DFT results

Crystal; Symmetry; Case; Functional; Remark; Result; experimental value
LaAgZn2; Fm-3m; -; LDA; -; calculated band gap E_g 0.00 eV; -
Ga2S2Se; Imm2; -; M06-SX; -; calculated direct gap E_g,dir 2.128 eV; -
K2SrSnTe4; I-42m; -; HSE12s; without LO-TO splitting; top zone-centre optical mode 187 cm-1; -
Cu3Ti-type Cu3Sn; -; sheared by +4.5% between the [010] and [100] axes; HSE06; -; calculated band gap E_g 0.00 eV; unstrained Cu3Sn (phase not stated): band gap 0 eV (a metal, no gap)